Simulation summary

When a system of two uncharged Se atoms in free space (lowest state found, φ defined by V(r) = (Z_1Z_2e²/4πε_0r)φ(r)) is calculated with scalar-relativistic r2SCAN (remark: not checked against measurements), the screening function at an interatomic distance of 0.25 Å is 0.175, the screening function at an interatomic distance of 0.3 Å is 0.136, the screening function at an interatomic distance of 0.35 Å is 0.106, the screening function at an interatomic distance of 0.4 Å is 0.0845, the screening function at an interatomic distance of 0.45 Å is 0.0678 and the screening function at an interatomic distance of 0.5 Å is 0.0550.
We ran DD-PBE0 on r2SCAN geometries on magnesium interstitial in amorphous Si3N4 (EF at midgap) (remark: not checked against measurements; a learned potential made the glass; no lower charge was tried; the guest binds to a flaw of the glass in some cells) and found that its equilibrium charge state is 0.00 e.
We ran non-spin-polarized r2SCAN+rVV10//rev-vdW-DF2 on the reaction cyclo[CH2CH2CH2CH2CH2CH2]* → cyclo[CH2CH2CH2CH2CH2CH]* + H* on Mo(321) (remark: the same calculation in rev-vdW-DF2 missed its lab check; these minima needn't be the lowest) and found that its forward barrier height from the neighbouring reactant-side minimum to the transition state is 0.421 eV and its reverse Ea from the product-side minimum next to the TS is 0.655 eV.
We ran r²SCAN on an In atom (bonded to 5 O; 2.87 Å from the defect) at interstitial H (charge +1; as a hydroxyl; nearest metals In at 2.6 Å, Zn at 2.7 Å, In at 2.7 Å, In at 2.7 Å and In at 2.8 Å) in amorphous multicomponent oxide with In, Ga and Zn cations in a mole ratio of 2:1:2 (remark: not checked against measurements; a learned potential made the glass; without the cell's charged background, about 0.2 eV higher per unit of positive charge; with the core hole its sign may differ) and found that its In 1s binding energy shift without final-state effects, relative to the In average in the defect-free film is 0.64 eV and its In 1s binding energy shift in the initial-state approximation, relative to the same atom without the defect is 0.13 eV.
We ran HSE on a Bi_Si center in quartz (SiO2) (space group P3_221, No. 154) (total magnetization (μB): 1 for q = 0, 0 for q = -1) (remark: other motions may carry the capture; one vibration describes it poorly; such barriers missed their lab check, and real ones can be far lower) and found that its Marcus activation energy for electron capture by the defect in charge state 0 is 1.83 eV.
When wurtzite GaN co-doped with Mg (25% of cation sites) and Hf (25% of cation sites) (no applied stress, one quasirandom Ga24Mg12Hf12N48 supercell, lowest-energy route found for polarity inversion of 48 f.u., path unconstrained) is calculated with GGA-PBEsol (remark: not checked against measurements), the ferroelectric switching barrier is 66.3 meV per formula unit.
We ran PBEsol + defect scattering theory on an Ag_Ir center in Ir (space group Fm-3m, No. 225) and found that its dilute-limit defect resistivity per at.% is 3.21 μΩ cm per at.%.
When atomic manganese at the coherent boundary between (111)-oriented Cu and two-layer h-BN (one solute per 0.66 nm² of interface, lattice-matched at 1:1 surface cells with a 0° twist, mismatch strain of 0.7% and 0.7% taken up by BN) is calculated with r2SCAN+rVV10 (remark: not checked against measurements; an idealized interface, with no sites tried inside the BN), the solute binding energy at the most stable site relative to a substitutional site in bulk Cu, negative if bound is -0.09 eV.